- zinc-blende gallium phosphide in F$\bar{4}$3m, substitutional Zn on the Ga site next to a P vacancy (Zn$_{\mathrm{Ga}}$–V$_{\mathrm{P}}$), charge 0, atom: P with 1 Zn at 2.29 Å and 3 Ga at 2.34 to 2.36 Å, 2.3 Å from the defect: r2SCAN (remark: the vacancy's electrons may be shared out unevenly) Bader charge of P (ground state) -0.81 e, change in the Bader charge of P (from the perfect crystal) -0.01 e